First-principles data

According to AM05, the magnesium nickel arsenide Mg3Ni3As4 (P-43m) has an average volume per atom of 18.1 Å3/atom.